According to r2SCAN, cubic CoSeS (P213, no. 198) has a calculated band gap of 0.00 eV.
At the PBEsol level, a (010) slab of orthorhombic Ti3Ir (Immm, no. 71) (8.8 Å thick film) shows a calculated band gap of 0.00 eV. In the lab, bulk Ti3Ir (A15, Pm-3n) shows a band gap of 0 eV (a metal, no gap).
According to vdW-DF2, the (10-11) surface of YAlSi2 (P-3m1) (13.5 Å film) has a calculated band gap of 0.00 eV.
At the HSE06 level, the (110) surface of ScAgZn2 (Fm-3m) (9.0 Å film) shows a calculated band gap of 0.00 eV.